[B2GP-PLYP-D3(BJ)//ωB97X-D3(BJ)] S⁻ production by DEA to gas-phase WSCl3 with WCl3 as the neutral fragment (remark: not checked against measurements): thermochemical reaction threshold ΔE(0 K) = 3.26 eV
[r2SCAN+rVV10] H2S on clean Si0.5Ge0.5(100)-p(2×2) with buckled dimers, coverage 0.82 per nm², intact (remark: one random arrangement of the alloy; at best metastable, as a reacted form is lower in r2SCAN+rVV10): adsorbate charge state from Bader charge analysis (net charge, electron gain negative) = -0.01 e, adsorption-induced vacuum level shift = -0.41 eV
[r2SCAN+rVV10 + harmonic transition-state theory on rescaled r2SCAN geometries and vibrations] Ag [Fm-3m], F migration by the interstitial mechanism, under 1 bar of F2, as if the solution stayed dilute and no compound formed (remark: not checked against measurements; beyond the dilute limit, so only a formal value): log₁₀ of the permeability Φ (atoms m⁻¹ s⁻¹) at 100 °C = 30.4, log₁₀ of the permeability Φ (atoms m⁻¹ s⁻¹) at 400 °C = 25.0, log₁₀ of the permeability Φ (atoms m⁻¹ s⁻¹) at 800 °C = 22.6
[r2SCAN+rVV10] a-Si3N4 surface at coverages of 4.3 nm⁻² for NH2 and 4.3 nm⁻² for NH, etch step (*N)2(*NH)SiF + H2O(g) → (*N)(*NH)SiF(OH) + *NH (H2O breaking the Si-N back bond (to *N)), at the Si that starts bonded to F at 1.61, N at 1.70, N at 1.78 and N at 1.82 Å, whose 1.82 Å bond breaks, 1.16 nm² cell (remark: one patch of a glass that a learned potential made; one site of one small amorphous model; the surface is metastable, as it has a lower form): computed band gap of the thin slab before the reaction step, including surface states = 3.86 eV, computed gap between the highest occupied and lowest unoccupied levels of the thin slab at the TS, including surface states = 3.78 eV
[rev-vdW-DF2] In substituting for N in free-standing single-layer h-BN (remark: not checked against measurements): formation energy when neutral (from solid In and N2 gas) = 8.26 eV
[r2SCAN-D4/SMD//B3LYP-D4] reaction of HCl with Sc(OH)2(H2O)–OSc(OH)2(H2O) (model compound for Sc2O3) that cleaves the Sc–O linkage in aqueous solution, 3 further explicit waters, etchant at 1 mol/L, its parts already together, a path on which the metal first binds the new group (remark: this method missed its lab check; the change with temperature is unreliable; the metal has fewer neighbors than in many solids, so may react far more easily than its film; the metal may hold too few waters; ωB97M-V's barriers on metals are below measured ones; forms with a further bridge, which can be much lower, were left out): per-bond log10 TST rate (rate in s⁻¹) for 1 M preassociated etchant at T = 80 °C = 4.0
[PBE0-D3(BJ)//ωB97X-D3(BJ)] electron-attachment-induced fragmentation of vapor-phase CH2SH into H2CS⁻ and neutral H, parent molecule: sulfanylmethyl radical (remark: not checked against measurements): thermochemical reaction threshold ΔE(0 K) = 1.34 eV
[r²SCAN] R3m InGaZnO4 with 11.1% of the Ga atoms replaced by Ta (1.4×10²¹ cm⁻³), crystal with Ga and Zn in separate layers, periodic array of neutral dopants, at the undoped r2SCAN lattice, no spin-orbit coupling (remark: not checked against measurements): EV(doped) − EV(undoped) with the host cores aligned = -0.107 eV, remaining spectral weight at the top of the valence band = 91 %, percentage contribution of tantalum to the valence band maximum (VBM) = 0.2 %, CBM shift upon doping, with host-core alignment = -0.032 eV, unfolded spectral weight of the conduction band minimum = 98 %, CBM weight on Ta = 1.1 %
[r2SCAN+rVV10] Pca2_1 Hf0.5Zr0.5O2 (011) slab in vacuum (8 cation layers), polar axis c, Hf and Zr in alternate planes, at -1.5% biaxial strain, bare, faces named by its polarization as cut (remark: not checked against measurements): σxx of the identically strained bulk (x ∥ 5.17 Å in-plane lattice vector, tensile > 0) = -6.62 GPa, tension-positive in-plane stress of the strain-matched bulk at right angles to the 5.17 Å cell edge = -5.50 GPa, σ12 magnitude for bulk material strained to match the film (axis 1 along the 5.17 Å cell edge, axis 2 in-plane) = 0.04 GPa
[RPBE//rev-vdW-DF2] dissociation of adsorbed CH3NC into adsorbed CH2NC and H on Cu(111): activation barrier relative to the adsorbed reactant = 1.68 eV
[RPBE] the asymmetric 96° grain boundary (3 -2 5)/(-4 1 -5) in MnP-type NiSi (remark: not checked against measurements; a lower structure may exist): specific grain boundary energy = 0.94 J m⁻²
[B2GP-PLYP-D3(BJ)//ωB97X-D3(BJ)] the gas-phase dissociation Pd(hfac) → Pd + hfac, hfac: hexafluoroacetylacetonato (remark: not checked against measurements): bond strength (BDE, 0 K) = 3.10 eV
[optB88-vdW//r2SCAN+rVV10] amorphous Ta2O5 with 4.7×10¹⁴ OH/cm², reaction [C5H7O2]* + MoCl5 → Cl* + [C5H7O2]MoCl4* at a full inhibitor layer of acetylacetone (enol) (bound by Hacac + OH* → C5H7O2* + H2O; 3.1 per nm²), 1.27 nm² cell (remark: not checked against measurements; in the adsorbed product the ligand only bridges to the surface; one patch of a glass that a learned potential made; the slab has a lower form): final-state energy with products adsorbed, relative to reactants at infinite separation = -0.73 eV
[HSE06 on r2SCAN geometries] InGaZnO4 with an amorphous structure, Ga atom (bonded to 4 O at 1.84 to 1.95 Å), defect-free, quenched sample 1 (remark: such values missed their lab check; a learned potential made the glass): quadrupole interaction constant C_Q of the ⁷¹Ga nucleus = 19.7 MHz
[optB88-vdW//rev-vdW-DF2] AlCu [C2/m], (110) surface plane, outer planes as cut: Al/Al/Al/Cu at depths of 0.0/0.5/0.9/1.4 Å, axes: 12.1 × 4.1 × 6.9 Å (remark: not checked against measurements; the surface reconstructs far from this termination): surface energy σ (at mid-range chemical potentials) = 1.32 J m⁻²
[PBE0-D3(BJ)] gas-phase reaction Hf(NH2)3(NMe2) → Hf(NH2)2(NMe2) + NH2 (remark: not checked against measurements; a structure keeps a stray imaginary mode): bond-breaking enthalpy at 298 K = 423.5 kJ/mol, reaction entropy at 298 K and 1 bar = 157 J/(mol K)